Calculated properties

Q: What does r2SCAN meta-GGA give for SrMnGa2Ge [P4/mmm]?
A: The field gradient Vzz (Sr) is 0.19 ×10²¹ V/m², the field gradient's asymmetry (Sr) is 0.00, the quadrupole coupling size (Sr) is 1.41 MHz, the highest NQR line (Sr) is 0.235 MHz, the field gradient Vzz (Mn) is 1.17 ×10²¹ V/m² and the field gradient's asymmetry (Mn) is 0.00.

Q: What does r2SCAN meta-GGA give for tetragonal Pd$_4$YSr$_2$Sb$_3$ [P$\bar{4}$m2]?
A: The unscreened plasma energy of free electrons is 3.05 eV, the least unscreened plasma energy over polarisations is 2.55 eV, the lowest plasmon is 12.77 eV, the sunlight absorbed by an opaque piece is 53 %, the daylight through a 10 nm film is 42 % and the width of hyperbolic range is 0.00 eV.